We ran r²SCAN+rVV10 with HSE06 band edges on a rock-salt NdTe(100)/orthorhombic CuSbS2(001) stack (remark: this method failed a lab check: a barrier's change between two metals on one substrate; 4f levels left out) and found that its Schottky barrier Φn is 0.82 eV and its Schottky barrier Φp is 0.82 eV.

We ran r²SCAN+rVV10 with HSE06 band edges on I4/mmm Mn2Au(001) on Cmc21 Ca3Ti2O7(100) (remark: this method failed a lab check: a barrier's change between two metals on one substrate) and found that its Schottky barrier Φn is 0.27 eV and its Schottky barrier Φp is 3.76 eV.

When a 1T'-MoTe2(001)/tetragonal HfO2(101) stack is calculated with r²SCAN+rVV10 with HSE06 band edges (remark: this method failed a lab check: a barrier's change between two metals on one substrate), the Schottky barrier Φn is 3.28 eV and the Schottky barrier Φp is 3.02 eV.

We ran r²SCAN with HSE06 band edges on Ti2AlN on InAlP2(001) (remark: this method failed a lab check: a barrier's change between two contacts on one III–V crystal; this method failed a lab check: a barrier's change between two nitrides or other such compounds on Si or Ge) and found that its Schottky barrier Φn is 0.84 eV and its Schottky barrier Φp is 1.39 eV.

We ran r²SCAN with HSE06 band edges on Ni2In3 on AlN(10-10) (remark: this method failed its lab check) and found that its Schottky barrier Φn is 2.84 eV and its Schottky barrier Φp is 2.76 eV.

We ran r²SCAN with HSE06 band edges on Zr2Si on Si(111), with segregated Zn (remark: this method failed its lab check) and found that its Schottky barrier Φn is 0.42 eV and its Schottky barrier Φp is 0.70 eV.

We ran r²SCAN+rVV10 with HSE06 band edges on a cubic TaC(100)/cubic ZnS(110) stack (remark: this method failed a lab check: a barrier's change between two metals on one substrate) and found that its Schottky barrier Φn is 1.41 eV and its Schottky barrier Φp is 1.99 eV.

When Sr on ZnTe(110) is calculated with r²SCAN with HSE06 band edges (remark: this method failed a lab check: a barrier's change between two contacts on one III–V crystal; this method failed a lab check: a barrier's change between two nitrides or other such compounds on Si or Ge), the Schottky barrier Φn is 0.71 eV and the Schottky barrier Φp is 1.25 eV.

When P63/mmc C(0001) on P21/c HfO2(10-1) is calculated with r²SCAN+rVV10 with HSE06 band edges (remark: this method failed a lab check: a barrier's change between two metals on one substrate), the Schottky barrier Φn is 2.71 eV and the Schottky barrier Φp is 2.95 eV. As measured, the interface of C with HfO2 has a conduction band offset of 2.7 eV (in size, 120 C ALD film on H-terminated diamond) and a valence band offset of 2.6 eV (C's edge is the higher, 120 C ALD film on H-terminated diamond).

When the Co(0001)/Li2SiO3(100) interface is calculated with r²SCAN+rVV10 with HSE06 band edges, the Schottky barrier Φn is 3.44 eV.

When an a-AlO0.6N0.6 gate dielectric on GaAs is calculated with r²SCAN with hybrid band edges (remark: a learned potential made the glass; this method failed its lab check), the CBO (barrier for electrons) is 1.253 eV and the VBO (barrier for holes) is 2.214 eV.

When a tetragonal BaNb7O9(001)/wurtz-stannite Cu2HgSiSe4(010) stack is calculated with r²SCAN+rVV10 with HSE06 band edges (remark: this method failed a lab check: a barrier's change between two metals on one substrate), the Schottky barrier Φn is 0.32 eV and the Schottky barrier Φp is 0.72 eV.

When TiRh3 on SiGe(001) is calculated with r²SCAN with HSE06 band edges (remark: this method failed its lab check), the Schottky barrier Φn is 0.77 eV and the Schottky barrier Φp is 0.27 eV.

We ran r²SCAN with HSE06 band edges on LaGa2 on AlGaN2(000-1) (remark: this method failed its lab check) and found that its Schottky barrier Φn is 1.97 eV and its Schottky barrier Φp is 2.21 eV.

We ran r²SCAN with HSE06 band edges on TiCu2Al on β-Ga2O3(100) (remark: this method failed its lab check) and found that its Schottky barrier Φn is 0.08 eV and its Schottky barrier Φp is 4.10 eV.

When Sn(100) on BaO-ended BaSnO3(001) (cubic perovskite structure) is calculated with r²SCAN+rVV10 with HSE06 band edges, the Schottky barrier Φn is -0.54 eV.